Calculated properties

According to r²SCAN-L, orthorhombic CaLaRu4P4 (Cmmm, #65) has a density of states within about 0.4 eV of the Fermi level of 0.411 states/eV per atom and an energy of mixing from CaRu2P2 and LaRu2P2 in the I4/mmm structure of 4.797 meV/atom.

At the r2SCAN meta-GGA level, orthorhombic SrAuZn3 (Fmm2, #42) shows a density of states within about 0.4 eV of the Fermi level of 0.464 states/eV per atom.

At the DFT-LDA level, orthorhombic HfZrNi4Cu6 (Immm, #71) shows a density of states within about 0.4 eV of the Fermi level of 0.589 states/eV per atom.

At the r²SCAN+rVV10 level, trigonal GaB2N2P (P3m1, #156) shows a density of states within about 0.4 eV of the Fermi level of 0.092 states/eV per atom.

According to HISS, orthorhombic La2Ni8SiGe (Immm, #71) has a density of states within about 0.4 eV of the Fermi level of 0.371 states/eV per atom.

According to AM05, CaAuP (Amm2) has a density of states within about 0.4 eV of the Fermi level of 0.250 states/eV per atom.

According to r²SCAN+rVV10, Zr3NiN (Cmcm) has a density of states within about 0.4 eV of the Fermi level of 0.560 states/eV per atom.

At the r2SCAN meta-GGA level, Ba2SrSi6 (R-3) shows a density of states within about 0.4 eV of the Fermi level of 0.243 states/eV per atom, a shear modulus (Hill average) of 39.23 GPa, a Young's modulus (Hill average) of 95.54 GPa, a highest zone-centre vibration of the computed cell of 406.4 cm⁻¹, an energy of mixing from BaSi2 and SrSi2 in the P-3m1 structure of 6.116 meV/atom and a Poisson's ratio (Hill average) of 0.218.

According to WC, Cr2IrRh (P4/mmm) has a density of states within about 0.4 eV of the Fermi level of 1.088 states/eV per atom.

According to HSE06 hybrid DFT, body-centered tetragonal In has a density of states within about 0.4 eV of the Fermi level of 0.454 states/eV per atom and a highest zone-centre vibration of the computed cell of 111.8 cm⁻¹.

According to TPSS, hexagonal HfMnGe (P-62m, #189) has a density of states within about 0.4 eV of the Fermi level of 0.570 states/eV per atom, a spin polarisation near the Fermi level of 0.79 % and a largest spin moment on one atom of 2.881 μB.

According to r2SCAN meta-GGA, Ta6VCr2Co3 (Immm) (remark: doubtful) has a density of states within about 0.4 eV of the Fermi level of 0.649 states/eV per atom, a spin polarisation near the Fermi level of 46.39 %, a highest zone-centre vibration of the computed cell of 282.8 cm⁻¹, a largest spin moment on one atom of 1.365 μB and an energy of mixing from Ta2CrCo and Ta2VCo in the Fm-3m structure of 3.834 meV/atom.

At the rVV10 level, monoclinic Ti3Se2S4 (C2/m, #12) shows a density of states within about 0.4 eV of the Fermi level of 0.319 states/eV per atom, a shear modulus (Hill average) of 25.15 GPa, a Young's modulus (Hill average) of 62.29 GPa, a highest zone-centre vibration of the computed cell of 336.8 cm⁻¹, an energy of mixing from TiSe2 and TiS2 in the P-3m1 structure of 2.202 meV/atom and a Poisson's ratio (Hill average) of 0.238.

At the optB86b-vdW level, tetragonal SrMgZnN2 (I4mm, #107) shows a density of states within about 0.4 eV of the Fermi level of 0.081 states/eV per atom.

According to GGA-PBEsol, TaCo2Cu (Immm) has a density of states within about 0.4 eV of the Fermi level of 0.537 states/eV per atom and a highest zone-centre vibration of the computed cell of 270.1 cm⁻¹.

At the DFT-LDA level, orthorhombic CoGe2 (Cmce, #64) (+1.8% [001]/[100] shear strain) shows a density of states within about 0.4 eV of the Fermi level of 0.473 states/eV per atom.

At the HSEsol level, orthorhombic Ca2PdAuP2 (Amm2, #38) (remark: doubtful) shows a density of states within about 0.4 eV of the Fermi level of 0.172 states/eV per atom.

According to GGA-PBEsol, monoclinic FeCo2In3Ga (C2/m, #12) (remark: doubtful) has a density of states within about 0.4 eV of the Fermi level of 0.649 states/eV per atom, a spin polarisation near the Fermi level of -15.77 %, a shear modulus (Hill average) of 64.67 GPa, a Young's modulus (Hill average) of 163.9 GPa, a highest zone-centre vibration of the computed cell of 283.0 cm⁻¹ and a largest spin moment on one atom of 1.450 μB.

At the GGA-PBEsol level, monoclinic YNbSe4 (C2/c, #15) (under biaxial strain of -1% in the (010) plane) shows a density of states within about 0.4 eV of the Fermi level of 0.189 states/eV per atom, an energy relative to the unstrained cell of 1.809 meV/atom and a mean in-plane stress, positive in tension of -1.213 GPa.

According to r2SCAN meta-GGA, Mn4Zn3GaGe4 (Amm2) has a density of states within about 0.4 eV of the Fermi level of 0.445 states/eV per atom, a spin polarisation near the Fermi level of -8.33 %, a highest zone-centre vibration of the computed cell of 282.1 cm⁻¹, a largest spin moment on one atom of 2.752 μB and an energy of mixing from MnGaGe and MnZnGe in the I4/mmm structure of 2.203 meV/atom.

At the GGA-PBEsol level, D03 Mg3Nd shows a density of states within about 0.4 eV of the Fermi level of 1.991 states/eV per atom, a spin polarisation near the Fermi level of 71.64 % and a largest spin moment on one atom of 3.404 μB. Experiment gives it an ordered moment of 1.3 μB (DO3, for Nd, 2 K, neutron diffraction).

According to r2SCAN meta-GGA, orthorhombic Mg3Y6Cu2Ni (Cmmm, #65) (under biaxial strain of -1% in the (010) plane) has a density of states within about 0.4 eV of the Fermi level of 0.704 states/eV per atom, an energy relative to the unstrained cell of 1.211 meV/atom and a mean in-plane stress, positive in tension of -0.797 GPa.

According to r2SCAN meta-GGA, monoclinic Zr4V3CrGe4 (C2/m, #12) (pressure: 15 GPa) has a density of states within about 0.4 eV of the Fermi level of 0.425 states/eV per atom.

At the TM level, monoclinic V10InGa (C2/m, #12) (under biaxial strain of +2% in the (100) plane) shows a density of states within about 0.4 eV of the Fermi level of 1.098 states/eV per atom, an energy relative to the unstrained cell of 10.08 meV/atom and a mean in-plane stress, positive in tension of 5.288 GPa.